crystal  space group  method  shear modulus [GPa]  Young's modulus [GPa]
Hg3CdSe4  No. 31  r²SCAN+rVV10  12  35